Simulation summary

When a single Ru adatom on one layer of pseudomorphic Mo on W(110) is calculated with transition-state theory on RPBE with r²SCAN+rVV10's prefactor (remark: not checked against measurements; the added element's arrangement is assumed), the rate per path of hopping in the easiest direction (25 °C) is 4.2 s⁻¹, the rate per path of hopping in the easiest direction (100 °C) is 920 s⁻¹, the rate per path of hopping in the easiest direction (250 °C) is 430000 s⁻¹ and the rate per path of hopping in the easiest direction (400 °C) is 1.3e+07 s⁻¹.
We ran transition-state theory on PBEsol with r²SCAN+rVV10's prefactor on a single Pt adatom on Ir(111) (remark: the same calculation in r2SCAN+rVV10 missed its lab check on barriers) and found that its rate per path of hopping in the easiest direction (25 °C) is 4.5e+07 s⁻¹, its rate per path of hopping in the easiest direction (100 °C) is 3.7e+08 s⁻¹, its rate per path of hopping in the easiest direction (250 °C) is 4.1e+09 s⁻¹ and its rate per path of hopping in the easiest direction (400 °C) is 1.6e+10 s⁻¹.
We ran transition-state theory on RPBE with r²SCAN+rVV10's prefactor on an isolated Ru adatom on one W layer pseudomorphic with Mo(110) (remark: not checked against measurements; the added element's arrangement is assumed) and found that its rate per path of hopping in the easiest direction (25 °C) is 0.057 s⁻¹, its rate per path of hopping in the easiest direction (100 °C) is 29 s⁻¹, its rate per path of hopping in the easiest direction (250 °C) is 36000 s⁻¹ and its rate per path of hopping in the easiest direction (400 °C) is 1.9e+06 s⁻¹.
We ran transition-state theory on r²SCAN+rVV10 on a lone W adatom on the Al-alloyed Ta(110) surface, with Al in 25% of top-layer sites (remark: not checked against measurements; the added element's arrangement is assumed) and found that its rate per path of hopping in the easiest direction (25 °C) is 1.6e-13 s⁻¹, its rate per path of hopping in the easiest direction (100 °C) is 2e-08 s⁻¹, its rate per path of hopping in the easiest direction (250 °C) is 0.013 s⁻¹ and its rate per path of hopping in the easiest direction (400 °C) is 22 s⁻¹.
When a Si adatom on bare GaN(10-10) is calculated with transition-state theory on HSE06//r²SCAN+rVV10 with r²SCAN+rVV10's prefactor (remark: the same calculation in r2SCAN+rVV10 missed its lab check on barriers; the adatom is metastable, as it's lower once it enters or rearranges the surface; the prefactor is assumed, and may be tenfold off), the rate per path of hopping in the easiest direction (25 °C) is 8200 s⁻¹, the rate per path of hopping in the easiest direction (100 °C) is 430000 s⁻¹, the rate per path of hopping in the easiest direction (250 °C) is 4e+07 s⁻¹ and the rate per path of hopping in the easiest direction (400 °C) is 5e+08 s⁻¹.
We ran transition-state theory on RPBE on a lone Co adatom on an Zr-doped Co(0001) surface (1/4 of top-layer sites substituted) (remark: not checked against measurements; the added element's arrangement is assumed) and found that its rate per path of hopping in the easiest direction (25 °C) is 0.00027 s⁻¹, its rate per path of hopping in the easiest direction (100 °C) is 0.56 s⁻¹, its rate per path of hopping in the easiest direction (250 °C) is 3300 s⁻¹ and its rate per path of hopping in the easiest direction (400 °C) is 410000 s⁻¹.
When a single N adatom on bare tetragonal W2N(001), of the β-Mo2N type is calculated with transition-state theory on r²SCAN+rVV10 with rev-vdW-DF2's prefactor (remark: this method missed its lab check on barriers; the adatom is metastable, as it's lower once it enters or rearranges the surface; the slab's magnetism may be an artefact; the surface is metastable, as it has a lower form), the rate per path of hopping in the easiest direction (25 °C) is 33 s⁻¹, the rate per path of hopping in the easiest direction (100 °C) is 7100 s⁻¹, the rate per path of hopping in the easiest direction (250 °C) is 3.2e+06 s⁻¹ and the rate per path of hopping in the easiest direction (400 °C) is 9.2e+07 s⁻¹.
We ran transition-state theory on RPBE with r²SCAN+rVV10's prefactor on a lone W adatom on the Al-alloyed Cu(100) surface, with Al in 25% of top-layer sites (remark: not checked against measurements; the adatom is metastable, as it's lower once it enters or rearranges the surface; functionals disagree on its spin; the added element's arrangement is assumed) and found that its rate per path of hopping in the easiest direction (25 °C) is 4.0 s⁻¹, its rate per path of hopping in the easiest direction (100 °C) is 950 s⁻¹, its rate per path of hopping in the easiest direction (250 °C) is 480000 s⁻¹ and its rate per path of hopping in the easiest direction (400 °C) is 1.5e+07 s⁻¹.
When an iridium adatom on rhodium (100) is calculated with transition-state theory on r²SCAN+rVV10 (remark: this method missed its lab check on barriers; the program warned about an electronic state; functionals disagree on its spin), the rate per path of hopping in the easiest direction (25 °C) is 1.8e-08 s⁻¹, the rate per path of hopping in the easiest direction (100 °C) is 0.00020 s⁻¹, the rate per path of hopping in the easiest direction (250 °C) is 7.8 s⁻¹ and the rate per path of hopping in the easiest direction (400 °C) is 2800 s⁻¹.
When a lone Ru adatom on an Mg-doped Ru(0001) surface (1/4 of top-layer sites substituted) is calculated with transition-state theory on RPBE with PBEsol's prefactor (remark: not checked against measurements; the added element's arrangement is assumed), the rate per path of hopping in the easiest direction (25 °C) is 4.3e-17 s⁻¹, the rate per path of hopping in the easiest direction (100 °C) is 2.9e-11 s⁻¹, the rate per path of hopping in the easiest direction (250 °C) is 0.00013 s⁻¹ and the rate per path of hopping in the easiest direction (400 °C) is 0.61 s⁻¹.
When a cobalt adatom on nickel (111) is calculated with transition-state theory on r²SCAN+rVV10 with RPBE's prefactor (remark: this method missed its lab check on barriers; only a scale, as the barrier is under 3 kT), the rate per path of hopping in the easiest direction (25 °C) is 1.6e+11 s⁻¹, the rate per path of hopping in the easiest direction (100 °C) is 2.7e+11 s⁻¹, the rate per path of hopping in the easiest direction (250 °C) is 5.1e+11 s⁻¹ and the rate per path of hopping in the easiest direction (400 °C) is 7.2e+11 s⁻¹.
When a cobalt adatom on niobium (110) is calculated with transition-state theory on r²SCAN+rVV10 (remark: this method missed its lab check on barriers; functionals disagree on its spin), the rate per path of hopping in the easiest direction (25 °C) is 6.3e+06 s⁻¹, the rate per path of hopping in the easiest direction (100 °C) is 7.9e+07 s⁻¹, the rate per path of hopping in the easiest direction (250 °C) is 1.4e+09 s⁻¹ and the rate per path of hopping in the easiest direction (400 °C) is 6.9e+09 s⁻¹.
When an Ag adatom on bare TiN(100) is calculated with transition-state theory on r²SCAN+rVV10 (remark: this method missed its lab check on barriers; the program warned about an electronic state; only a scale, as the barrier is under 3 kT), the rate per path of hopping in the easiest direction (25 °C) is 3.3e+11 s⁻¹, the rate per path of hopping in the easiest direction (100 °C) is 4.4e+11 s⁻¹, the rate per path of hopping in the easiest direction (250 °C) is 6.2e+11 s⁻¹ and the rate per path of hopping in the easiest direction (400 °C) is 7.4e+11 s⁻¹.
We ran transition-state theory on RPBE with r²SCAN+rVV10's prefactor on a single O adatom on Pt(111) (remark: the same calculation in r2SCAN+rVV10 missed its lab check on barriers) and found that its rate per path of hopping in the easiest direction (25 °C) is 1900 s⁻¹, its rate per path of hopping in the easiest direction (100 °C) is 170000 s⁻¹, its rate per path of hopping in the easiest direction (250 °C) is 2.8e+07 s⁻¹ and its rate per path of hopping in the easiest direction (400 °C) is 4.7e+08 s⁻¹.
We ran transition-state theory on r²SCAN+rVV10 on a single Co adatom supported on a WS₂ monolayer sheet (remark: this method missed its lab check on barriers) and found that its rate per path of hopping in the easiest direction (25 °C) is 0.0099 s⁻¹, its rate per path of hopping in the easiest direction (100 °C) is 8.9 s⁻¹, its rate per path of hopping in the easiest direction (250 °C) is 21000 s⁻¹ and its rate per path of hopping in the easiest direction (400 °C) is 1.5e+06 s⁻¹.